Formula; Symmetry; Method; States at the Fermi level [per eV per atom]
Sr5Mg4Ga4 intermetallic; I4/m, No. 87; r²SCAN; 0.67